Calculated properties

DFT-r2SCAN run on Co4GeAs3 (Pm) finished: calculated bandgap = 0.00 eV
the study of adsorption in HSE06 (starting from r2SCAN+rVV10's structures) run on CoPSe (Pbca), (001)-oriented surface, slab: large finished: ΔE_ads(CO) at the HSE06 level = -1.25 eV
r2SCAN+rVV10 run on ordered Rb0.5K0.5Sn (I41/acd) finished: E_f = -0.38 eV per atom
DFT-r2SCAN run on ScHfVAl3 intermetallic (R3m) finished: total magnetic moment per atom = 0.00 μ_B/atom
DFT-r2SCAN run on GdMgBO4 (Pnma) (remark: the magnetic order is undecided) finished: total magnetic moment per atom = 0.00 μ_B/atom
DFT-r2SCAN run on hafnium zirconium silver hydride (HfZrAgH3) (P4/nmm) finished: density ρ = 9.27 g/cm^3, energy above the lowest-energy combination of other phases = 38 meV/atom, cohesive energy = 4.09 eV per atom, density of states at the Fermi level = 0.29 per eV per atom
DFT-r2SCAN run on calcium zirconium oxide (CaZr2O4) (Cmcm) finished: shear modulus = 72 GPa, Young's modulus E = 189 GPa
DFT-PBEsol run on Ti2TaO2N (Amm2) finished: density ρ = 8.58 g/cm^3, energy above the lowest-energy combination of other phases = 61 meV/atom, density of states at the Fermi level = 0.12 per eV per atom
DFT-r2SCAN run on titanium niobium nitride (TiNbN2) (P4/mmm) finished: bulk modulus B0 = 311 GPa
DFT-r2SCAN run on calcium hafnium titanium oxide (Ca2HfTiO6) (Pc) finished: total magnetic moment per atom = 0.00 μ_B/atom
DFT-HSE06 run on TbBi2O4Cl (P4/mmm) finished: E_f = -2.06 eV per atom
DFT-r2SCAN run on Ba4Zn2O (I4/mmm) finished: density ρ = 4.72 g/cm^3, energy above the lowest-energy combination of other phases = 70 meV/atom, cohesive energy = 2.83 eV per atom, density of states at the Fermi level = 0.43 per eV per atom
DFT-HSE06 run on strontium cobalt oxide (SrCo2O4) (Pmmn) finished: cell volume per atom = 11.4 A^3/atom
DFT-r2SCAN run on RuTeSe (P213), elements: Se and Te finished: lowest E_f(Se_Te + Te_Se) = 0.18 eV
DFT-r2SCAN run on gadolinium titanium oxide (Gd7Ti5O20) (P1) finished: density ρ = 6.34 g/cm^3, energy above the lowest-energy combination of other phases = 37 meV/atom, cohesive energy = 6.96 eV per atom
DFT-PBEsol run on TaFe3 intermetallic (P63/mmc), compare: mixture finished: volume calculated with the PBEsol functional = 11.87 A^3/atom, E_form at the PBEsol level = -0.016 eV per atom, PBEsol max. site moment = 0.87 μ_B
PET-MAD, on structures that it relaxed and DFT didn't run on magnesium molybdenum boride (MgMoB4) (Immm), (112)-oriented surface (remark: on (112), next to B, Mg and Mo) finished: MLIP energy of adjacent coadsorbed N2 fragments (MLIP-relaxed structures) = -1.45 eV
DFT-HSE06 run on rubidium thallium titanium oxide (RbTlTi2O5) (P21/c) finished: calculated lowest direct bandgap = 4.53 eV, calculated band gap including spin-orbit coupling = 4.25 eV, density ρ = 5.21 g/cm^3, energy above the lowest-energy combination of other phases = 33 meV/atom
DFT-r2SCAN run on NaBa2Y2Os6Si6 (I4/mmm) finished: density ρ = 8.00 g/cm^3, energy above the lowest-energy combination of other phases = -7 meV/atom, cohesive energy = 5.93 eV per atom, density of states at the Fermi level = 0.42 per eV per atom
DFT-r2SCAN run on nickel silicide (Ni3Si) (Pm-3m), (111)-oriented surface, spin-restricted finished: work function Φ = 5.08 eV
r2SCAN+U run on scandium molybdenum oxide (ScMoO2) (C2/c) finished: formation energy of a surface O vacancy = 5.96 eV
DFT-r2SCAN run on tantalum indium carbide (Ta3In2C2) (P63/mmc), (0001)-oriented surface, slab: large finished: E_ads(H) from r2SCAN = -0.04 eV, E_ads(O) from r2SCAN = -0.11 eV, r²SCAN adsorption energy difference ΔE_H* − ΔE_O* = 0.08 eV
DFT-r2SCAN run on LuMn26Co27 (Pm-3m) finished: bulk modulus B0 = 183 GPa
r2SCAN+U run on cobalt rhodium oxide (CoRhO3) (R3c) finished: density ρ = 6.88 g/cm^3, energy above the lowest-energy combination of other phases = 84 meV/atom, density of states at the Fermi level = 0.32 per eV per atom
DFT-r2SCAN run on BaMn4FeGeAs2 (P4/mmm) finished: shear modulus = 30 GPa, Young's modulus E = 78 GPa
r2SCAN+U run on bismuth magnesium thorium oxide (Bi6Mg26Th4O43) (P-1) finished: E_f = -2.87 eV per atom
DFT-r2SCAN run on TaW intermetallic (Pm-3m) finished: area-weighted mean surface energy from the Wulff construction = 3.21 J/m^2, flatness of the equilibrium crystal shape = 1, crystal elongation from the Wulff construction = 1, degree of sphericity of the equilibrium crystal habit = 0.95, formation energy ΔEf for a 5 nm crystallite = 0.324 eV per atom
DFT-r2SCAN run on ScIrO3 (R-3) finished: E_f = -2.14 eV per atom
DFT-HSE06 run on strontium aluminum oxide (Sr2Al2O5) (Ima2) finished: total magnetic moment per atom = 0.00 μ_B/atom
r2SCAN+rVV10 run on K2Ba intermetallic (P63/mmc) (remark: the magnetic order is undecided) finished: total magnetic moment per atom = 0.09 μ_B/atom
DFT-r2SCAN run on Na2Dy2Cu4Sc2S9 (C2/m) finished: clamped-ion permittivity ε∞ computed with the r2SCAN functional = 7.24
DFT-r2SCAN run on Nb7As2S14 (P21), (010)-oriented surface finished: specific surface energy = 0.13 J/m^2